Simulation summary

crystal  space group  theory  remark  result
YScVAsO8  I-4m2  r2SCAN meta-GGA  -  shear modulus (VRH average) 60.37 GPa; E_Hill 159.4 GPa; C11 254.4 GPa; C12 54.92 GPa; C13 101.3 GPa; C33 334.2 GPa
ScPdP  P-62m  PET-OMAD-S (machine-learned potential)  -  shear modulus (VRH average) 70.19 GPa; E_Hill 179.7 GPa; C11 224.4 GPa; C12 91.28 GPa; C13 91.22 GPa; C33 228.9 GPa
Y2RuNi  P4/mmm  SevenNet-0 (machine-learned potential)  -  shear modulus (VRH average) 24.86 GPa; E_Hill 69.19 GPa; C11 164.2 GPa; C12 86.91 GPa; C13 81.10 GPa; C33 136.2 GPa
FeCo7Pd4  P3m1  PET-OMat-S (machine-learned potential)  -  shear modulus (VRH average) 63.81 GPa; E_Hill 170.7 GPa; C11 275.8 GPa; C12 140.4 GPa; C13 110.5 GPa; C33 300.9 GPa
La2Ir2Ga3  C2/m  PET-OMAD-S (machine-learned potential)  -  shear modulus (VRH average) 31.94 GPa; E_Hill 86.85 GPa; Γ-point frequency of the computational cell's topmost phonon branch 235.4 cm⁻¹; Hill-averaged Poisson ratio 0.359; longitudinal wave velocity of the polycrystalline aggregate 3.762 km s⁻¹; S-wave velocity of the polycrystalline material 1.762 km s⁻¹
FeCoPd4  P4/mmm  PET-OMat-S (machine-learned potential)  -  shear modulus (VRH average) 65.46 GPa; E_Hill 169.7 GPa; C11 245.9 GPa; C12 61.01 GPa; C13 110.6 GPa; C33 192.6 GPa
La3Al2  P4/mbm  PET-OMat-S (machine-learned potential)  -  shear modulus (VRH average) 16.83 GPa; E_Hill 44.67 GPa; C11 55.39 GPa; C12 44.00 GPa; C13 29.89 GPa; C33 70.25 GPa
Ta5WMo4  P4/mmm  SevenNet-l3i5 (machine-learned potential)  -  shear modulus (VRH average) 54.30 GPa; E_Hill 151.4 GPa; C11 304.9 GPa; C12 205.0 GPa; C13 204.2 GPa; C33 304.7 GPa
La2Y2LuP5  C2/m  MACE-MPA-0 (machine-learned potential)  -  shear modulus (VRH average) 53.27 GPa; E_Hill 130.7 GPa; Γ-point frequency of the computational cell's topmost phonon branch 269.4 cm⁻¹; Hill-averaged Poisson ratio 0.227; longitudinal wave velocity of the polycrystalline aggregate 5.311 km s⁻¹; S-wave velocity of the polycrystalline material 3.158 km s⁻¹
MnCo4Ga5  P4/mmm  r2SCAN meta-GGA  doubtful  shear modulus (VRH average) 56.05 GPa; E_Hill 149.3 GPa; C11 183.4 GPa; C12 108.3 GPa; C13 145.2 GPa; C33 182.2 GPa
ZnHg2SSe2  Cmc21  PET-MAD-S 1.6+D3(BJ) (machine-learned potential)  -  shear modulus (VRH average) 17.56 GPa; E_Hill 47.76 GPa; Γ-point frequency of the computational cell's topmost phonon branch 307.5 cm⁻¹; Hill-averaged Poisson ratio 0.360; longitudinal wave velocity of the polycrystalline aggregate 3.357 km s⁻¹; S-wave velocity of the polycrystalline material 1.569 km s⁻¹
Hg8SeTe7  P-42m  PET-MAD-S 1.6+D3(BJ) (machine-learned potential)  -  shear modulus (VRH average) 10.70 GPa; E_Hill 29.56 GPa; C11 47.62 GPa; C12 38.31 GPa; C13 38.44 GPa; C33 49.28 GPa